Pd-on-Pd(100) growth (substrate temperature 480 K, deposition rate 0.1 ML/s)
functional: VASP (PBE)
terrace diffusion barrier: 0.737 eV
log₁₀ of the island density N in cm⁻²: 12.23
exposed seed area fraction after 1 ML of deposition: 24.0 %
fraction of atoms intermixed into the seed by exchange: 0.0 %

rhombohedral KZrS₂ in R3̄m, rhombohedral
functional: DFT-PBE
calculated band gap: 0.00 eV

InSe, doped with 10^18.2 cm⁻³ Cd, grown at 650 °C with anion share 0.7 and 10^0 bar of hydrogen
functional: VASP (PBEsol with hybrid band edges)
log₁₀ of the valence-band hole concentration in cm⁻³: 1.293

monoclinic TlSnCl₅ in C2/m, monoclinic, Ga_Sn
functional: the study of a defect (r²SCAN+rVV10, against HSE06's band edges, with one trapped carrier's self-interaction removed)
formation energy of the defect with the Fermi level at mid-gap, under growth conditions that favour it: 1.22 eV
emission peak energy: 0.10 eV
classical capture barrier height in the configuration coordinate diagram: 0.00 eV

BiCdO2Br in P21/m
functional: r²SCAN+rVV10
m*_DOS,e: 0.55 m_e
minimum directional electron effective mass: 0.39 m_e
m*e along the heaviest axis: 0.90 m_e
splitting between the lowest and next conduction bands at the conduction band minimum: 1.16 eV
hole DOS mass: 3.01 m_e
hole effective mass in the lightest direction: 1.36 m_e

monoclinic CoBe₂Al₃ in C2/m, monoclinic
functional: DFT-r2SCAN
total magnetic moment per atom: 0.00 Bohr magnetons per atom

monoclinic CoTaTe₂ in P2₁/c, monoclinic
functional: r²SCAN+rVV10
total magnetic moment per atom: 0.00 Bohr magnetons per atom

orthorhombic cadmium uranate in Cmmm, orthorhombic, ion: O, by: vacancy
functional: the learned potential PET-OMat (on structures that it relaxed and DFT didn't)
MLIP energy barrier for oxygen migration via the vacancy mechanism: 0.72 eV